Computed values

With r²SCAN, we obtain for CuAl3 [C2/c] a cell parameter a of 5.475 Å, a unit-cell parameter b of 11.02 Å, a lattice constant c of 4.743 Å, a D_calc of 4.083 g/cm3, an average nearest-neighbor distance ⟨d_NN⟩ of 2.694 Å and a conventional-cell β of 124.8 deg.

With GGA-PBEsol, we obtain for zirconium germanate (ZrGeO4) [I41/amd] (-1% isotropic strain within the (001) plane) an E_strained − E_unstrained of 2.571 meV per atom and a mean in-plane stress (negative in compression) of -3.560 GPa.

With GGA-PBEsol, we obtain for TiW5 [P-3m1] a bulk resistivity at room temperature of 5.0 μΩ cm.

With HSE06, we obtain for BeMgGe2As4 [I-42m] a V/N of 22.0 Å3/atom.

Calculations on MgZn3Se2STe [Cm] with r²SCAN yield a formation energy per atom of -0.92 eV atom⁻¹.

Calculations on CrB-type nickel monoboride with HSE06 (remark: without LO-TO splitting) yield an ω_max(Γ) of 797 1/cm.

With HSE06, we obtain for magnesium zirconate (MgZrO3) [Imma] a computed energy band gap of 4.78 eV.

With MS-PBEl, we obtain for K4OI2 [I4/mmm] a computed lowest direct band-gap energy E_dir of 1.753 eV.

With GGA-PBEsol, we obtain for Li3NbTe4 [P-43m] a conduction-band effective mass of 1.23 m0.

With rVV10, we obtain for calcium thioaluminate (CaAl2S4) [R-3m] (strained +1.5% in shear between [1-100] and [0001]) a minimum optical phonon frequency ω_min at the Γ point (imaginary modes negative) of 56.03 1/cm.

Experiment gives Ga2S3 (Cc) a band gap of 3.2 eV. With HSE06, we obtain for monoclinic Ga2S3 [Cc] a computed lowest direct band-gap energy E_dir of 2.992 eV.

With GGA-PBEsol, we obtain for CsNa2BiBr6 [R3] a V/N of 34.8 Å3/atom.

Calculations on FeNi5 [P-62m] with GGA-PBEsol yield a minimum optical phonon frequency ω_min at the Γ point (imaginary modes negative) of 158.7 1/cm.

Calculations on MoCu2Au2 [P-3m1] (in the MoPd2Au2 lattice) with HSE06 yield a density of states N(E) averaged over approximately E_F ± 0.2 eV of 0.463 states/eV per atom.

Calculations on HfRu2Cd [P4/mmm] with GGA-PBEsol yield a minimum optical phonon frequency ω_min at the Γ point (imaginary modes negative) of 68.32 1/cm.

With r²SCAN, we obtain for HfNi5 [Cmmm] a minimum optical phonon frequency ω_min at the Γ point (imaginary modes negative) of 129.0 1/cm.

With r2SCAN+SOC, we obtain for MgPd2 [Fd-3m] a computed energy band gap of 0.00 eV.

With PET-OMAD-S (machine-learned potential), we obtain for ordered AlAs0.8Sb0.2 [Imm2] (remark: without LO-TO splitting) an ω_max(Γ) of 357 1/cm.

Calculations on CaBeGe [F-43m] with GW (G0W0@r2SCAN) yield a computed energy band gap of 1.11 eV.

With GGA-PBEsol, we obtain for In5SnBi3Te [P1] a V/N of 37.1 Å3/atom.

Calculations on InZrCu4 [F-43m] with r2SCAN+rVV10 yield a density of states N(E) averaged over approximately E_F ± 0.2 eV of 0.569 states/eV per atom.

Calculations on SrCa2F6 [P-31m] (+0.8% isotropic strain within the (0001) plane) with HISS (remark: without LO-TO splitting) yield an ω_max(Γ) of 389 1/cm.

Calculations on KGaSSe [C2/m] with SCAN+rVV10 (remark: doubtful: it includes the strain energy of another functional's geometry) yield a formation energy per atom of -0.97 eV atom⁻¹.

With GGA-PBEsol, we obtain for TaMo8 [I4/mmm] (strained +1.5% in shear between [001] and [100]) (remark: without LO-TO splitting) an ω_max(Γ) of 275 1/cm.